Calculated properties

At the PBEsol on rescaled r2SCAN geometries level, a free-standing 0.95 nm thick (110) film of Ir [#225] (conduction along [001] at 300 K, 7 atomic planes thick) (remark: not checked against measurements) shows a conductance per unit width in the ballistic limit of 16.8 G₀/nm, a ballistic Landauer conductance per cross-sectional area G/A of 1.37 ×10¹⁵ S/m², a ballistic conductance per unit area normalised by its bulk value of 0.667 and a bulk-normalized conductivity (CRTA, same τ as bulk) of 0.353. According to DFT-r2SCAN, a free-standing 0.61 nm thick (110) film of NiAl [#221] (conduction along [001] at 300 K, 3 atomic planes thick) (remark: not checked against measurements) has a ballistic-limit G/W (chemical potential shift Δμ = -0.2 eV) of 7.80 G₀/nm, a ballistic-limit G/W (chemical potential shift Δμ = -0.1 eV) of 8.30 G₀/nm, a ballistic-limit G/W (chemical potential shift Δμ = +0.1 eV) of 9.70 G₀/nm and a ballistic-limit G/W (chemical potential shift Δμ = +0.2 eV) of 8.90 G₀/nm. At the PBEsol on rescaled r2SCAN geometries level, a free-standing 0.83 nm thick (111) film of Cu [Fm-3m] (4 atomic layers, 300 K, current along [1-21]) (remark: not checked against measurements) shows a conductance per unit width in the ballistic limit of 12.3 G₀/nm, a ballistic Landauer conductance per cross-sectional area G/A of 1.16 ×10¹⁵ S/m², a ballistic conductance per unit area normalised by its bulk value of 1.02 and a bulk-normalized conductivity (CRTA, same τ as bulk) of 0.985. At the PBEsol on rescaled r2SCAN geometries level, a free-standing 0.61 nm thick (111) film of TiN [#225] (thickness 5 atomic layers, two Ti-terminated surfaces, T = 300 K, I ∥ [101̄]) (remark: not checked against measurements) shows a ballistic-limit G/W (chemical potential shift Δμ = -0.2 eV) of 7.00 G₀/nm, a ballistic-limit G/W (chemical potential shift Δμ = -0.1 eV) of 6.32 G₀/nm, a ballistic-limit G/W (chemical potential shift Δμ = +0.1 eV) of 5.18 G₀/nm and a ballistic-limit G/W (chemical potential shift Δμ = +0.2 eV) of 5.70 G₀/nm. At the DFT-r2SCAN level, a free-standing 0.71 nm thick (111) film of Al3Sc [Pm-3m] (3 atomic layers, with 3.5 H atoms/nm² adsorbed in an ordered layer on the top face, 300 K, current along [10-1]) (remark: not checked against measurements) shows a conductance per unit width in the ballistic limit of 3.23 G₀/nm, a ballistic Landauer conductance per cross-sectional area G/A of 0.354 ×10¹⁵ S/m², a ballistic conductance per unit area normalised by its bulk value of 0.620 and a bulk-normalized conductivity (CRTA, same τ as bulk) of 0.329. At the DFT-r2SCAN level, a free-standing 0.88 nm thick (100) film of CoSi [#198] (thickness: 16 atomic layers, termination on both faces: Co/Si cut 0.87 Å above the next Co/Si layer, temperature: 300 K, current direction: less conductive in-plane <100>) (remark: not checked against measurements; magnetic here, unlike the bulk, perhaps spuriously; functionals differ widely on its moments) shows a conductance per unit width in the ballistic limit of 2.04 G₀/nm, a ballistic Landauer conductance per cross-sectional area G/A of 0.180 ×10¹⁵ S/m², a ballistic conductance per unit area normalised by its bulk value of 2.74, a bulk-normalized conductivity (CRTA, same τ as bulk) of 3.38 and a majority-spin ballistic conductance fraction G_maj/(G_maj + G_min) of 48 %. According to RPBE on rescaled r2SCAN geometries, a free-standing 0.62 nm thick (001) film of Ru₂Si [#62] ([010] transport at 300 K, 10 atomic layers, two Si-terminated surfaces with an as-cut outer Si–Ru interlayer distance of 0.24 Å) (remark: not checked against measurements) has a conductance per unit width in the ballistic limit of 4.95 G₀/nm, a ballistic Landauer conductance per cross-sectional area G/A of 0.616 ×10¹⁵ S/m², a ballistic conductance per unit area normalised by its bulk value of 0.833 and a bulk-normalized conductivity (CRTA, same τ as bulk) of 0.701. At the DFT-r2SCAN level, a free-standing 1.06 nm thick (110) film of IrAl [#221] (thickness: 5 atomic layers, top-side adsorbate: ordered F at 7.9 atoms/nm², temperature: 300 K, transport direction: [11̄0]) (remark: not checked against measurements) shows a ballistic-limit G/W (chemical potential shift Δμ = -0.2 eV) of 5.44 G₀/nm, a ballistic-limit G/W (chemical potential shift Δμ = -0.1 eV) of 5.21 G₀/nm, a ballistic-limit G/W (chemical potential shift Δμ = +0.1 eV) of 4.66 G₀/nm and a ballistic-limit G/W (chemical potential shift Δμ = +0.2 eV) of 4.20 G₀/nm.